First-principles data

| formula | case | functional | remark | ¹⁷O QCC (C_Q) [MHz] |
|---|---|---|---|---|
| low-density amorphous InGaZnO₄ (5.24 g/cm³) | O atom (bonded to 2 Ga and 2 Zn; 2.83 Å from the defect) at an O vacancy holding two H (charge 0; as two H on metals; the missing O was bonded to 2 Ga and 1 Zn; nearest metals Zn at 1.7 Å, Ga at 2.0 Å, Ga at 2.7 Å, Zn at 2.8 Å and Zn at 3.5 Å) | LAK on r²SCAN geometries | such values missed their lab check; a learned potential made the glass; includes a lasting rearrangement of the glass | 2.32 |